formula & case & method & remark & result \\
\hline
Si$_{2}$H$_{6}$(a) → SiH$_{3}$SiH$_{2}$(a) + H(a) on Si-terminated NiSi$_{2}$(111) predosed to a coverage of 15.6 Ni atoms/nm² & surface cell area 1.15 nm² & harmonic transition-state theory on RPBE//rev-vdW-DF2 & the surface itself rearranges; an adsorbate has partly split & base-10 logarithm of the forward reaction rate constant in s⁻¹ at 200 °C 7.7; base-10 logarithm of the forward reaction rate constant in s⁻¹ at 300 °C 8.8; base-10 logarithm of the forward reaction rate constant in s⁻¹ at 400 °C 9.5 \\
elementary step Ir(hfac)* → Ir* + hfac* on the Ir(100) surface & hfac: hexafluoroacetylacetonate & harmonic transition-state theory on optB88-vdW//rev-vdW-DF2 & the same calculation in rev-vdW-DF2 missed its lab check on barriers; an earlier saddle may be higher; no saddle was found on the path & base-10 logarithm of the forward reaction rate constant in s⁻¹ at 200 °C 5.9; base-10 logarithm of the forward reaction rate constant in s⁻¹ at 300 °C 7.3; base-10 logarithm of the forward reaction rate constant in s⁻¹ at 400 °C 8.4; log₁₀(k_−1/s⁻¹), reverse step, per site with θ = 1 for each reacting adsorbate, T = 300 °C 5.3 \\
the reaction SiH3N(CH3)2* → SiH2N(CH3)2* + H* on Si-terminated Mo3Si(110) precovered with 17.7 Mo per nm² & 1.35 nm² cell & harmonic transition-state theory on rev-vdW-DF2 & this method missed its lab check on clean surfaces' barriers; it may split as it lands; the saddle is mainly another motion than the bond's breaking; may be too fast, as any rise to the separated fragments isn't counted & base-10 logarithm of the forward reaction rate constant in s⁻¹ at 200 °C 9.4; base-10 logarithm of the forward reaction rate constant in s⁻¹ at 300 °C 10.0; base-10 logarithm of the forward reaction rate constant in s⁻¹ at 400 °C 10.4 \\
surface reaction AlCl2* + NiCl2* ⟶ AlCl3* + NiCl* on the Al-terminated Ni2Al3(10-11) slab & - & harmonic transition-state theory on r²SCAN+rVV10//rev-vdW-DF2 & the same calculation in rev-vdW-DF2 missed its lab check on barriers; the path may rise further; only an estimate, as no saddle converged & log10 of the forward rate constant in site⁻¹ s⁻¹ at 200 °C and unit coverages 5.5; log10 of the forward rate constant in site⁻¹ s⁻¹ at 300 °C and unit coverages 6.7; log10 of the forward rate constant in site⁻¹ s⁻¹ at 400 °C and unit coverages 7.5; log₁₀(k_−1/s⁻¹), reverse step, per site with θ = 1 for each reacting adsorbate, T = 300 °C 4.1 \\
MoO$_{2}$I$_{2}$* dissociation to MoO$_{2}$I* + I* on H/Mo(321) with 10.8 H atoms/nm² & surface cell area 1.11 nm² & harmonic transition-state theory on optB88-vdW//rev-vdW-DF2 & the same calculation in rev-vdW-DF2 missed its lab check on clean surfaces' barriers; the layer rearranges into a higher form than its reference, and a lower one may exist; it may split as it lands; may be too fast, as any rise to the separated fragments isn't counted & base-10 logarithm of the forward reaction rate constant in s⁻¹ at 200 °C 11.1; base-10 logarithm of the forward reaction rate constant in s⁻¹ at 300 °C 11.4; base-10 logarithm of the forward reaction rate constant in s⁻¹ at 400 °C 11.6 \\
SiHN(CH$_{3}$)$_{2}$* → SiN(CH$_{3}$)$_{2}$* + H* on Co/Si-terminated CoSi$_{2}$(110) & - & harmonic transition-state theory on optB88-vdW//rev-vdW-DF2 & the same calculation in rev-vdW-DF2 missed its lab check on barriers & base-10 logarithm of the forward reaction rate constant in s⁻¹ at 200 °C 10.8; base-10 logarithm of the forward reaction rate constant in s⁻¹ at 300 °C 11.2; base-10 logarithm of the forward reaction rate constant in s⁻¹ at 400 °C 11.5; log₁₀(k_−1/s⁻¹), reverse step, per site with θ = 1 for each reacting adsorbate, T = 300 °C 8.8 \\
reaction TiI4* → TiI3* + I* on Al-terminated γ-TiAl(110) precovered with 8.8 CH3 per nm² & surface cell area 1.37 nm² & harmonic transition-state theory on RPBE//rev-vdW-DF2 & the surface itself rearranges; may include the slab's own magnetism; the layer rearranges into a lower form than its reference; the layer has a lower arrangement that the search missed; counts from the reactant's rearranged layer; the search may have missed a lower arrangement of the layer; may include a further rebuilding of the surface; the layer is metastable; may be too fast, as any rise to the separated fragments isn't counted; DFT didn't follow the whole path; the reactant is unbound in this method, so this means little & base-10 logarithm of the forward reaction rate constant in s⁻¹ at 200 °C 4.8; base-10 logarithm of the forward reaction rate constant in s⁻¹ at 300 °C 6.1; base-10 logarithm of the forward reaction rate constant in s⁻¹ at 400 °C 7.0 \\
reaction AlH2(Me-amd)* → AlH(Me-amd)* + H* on Al-terminated NiAl(100) & Me-amd: N,N'-dimethylacetamidinate & harmonic transition-state theory on r²SCAN+rVV10//rev-vdW-DF2 & the same calculation in rev-vdW-DF2 missed its lab check on barriers & base-10 logarithm of the forward reaction rate constant in s⁻¹ at 200 °C 6.9; base-10 logarithm of the forward reaction rate constant in s⁻¹ at 300 °C 8.1; base-10 logarithm of the forward reaction rate constant in s⁻¹ at 400 °C 8.9; log₁₀(k_−1/s⁻¹), reverse step, per site with θ = 1 for each reacting adsorbate, T = 300 °C 9.2; log10 γ at 300 °C, γ = reaction probability per gas-surface collision 0.0 \\